indium selenoiodide [Pnnm, orthorhombic] | HSE06+D3 | computed band gap 1.63 eV
CdAs2 [I4122] | DD-RSH-CAM with spin-orbit coupling | computed band gap 0.92 eV [experiment: band gap = 1.0 eV (approximate value, crystalline)]
Cs3TlCl4 [Fmm2, orthorhombic] | HSE06 | computed band gap 4.95 eV
CaBrCl [Pmn21] | G0W0 with spin-orbit coupling | computed band gap 6.81 eV
TlBiO2 [C2/c, monoclinic] | HSE06 | computed band gap 2.16 eV
MgBiPo [R-3m, rhombohedral] | HSE06 | computed band gap 0.00 eV
TiWO2(PO4)2 [Pc, monoclinic] | DD-r2SCANH with spin-orbit coupling | computed band gap 5.04 eV
Cd2PI [Pna21] | HSE06 | computed band gap 2.05 eV
Sb2As2Se5I2 [P2, monoclinic] | HSE06 | computed band gap 1.43 eV
tungsten hexaiodide [R-3, rhombohedral] | HSE06 | computed band gap 0.12 eV
In3Te4Cl [Cm, monoclinic], start: r²SCAN | GW (G0W0@r2SCAN) | computed band gap 1.53 eV
ordered Sr0.5Ca0.5S [R-3m, rhombohedral] | r2SCAN | computed band gap 2.84 eV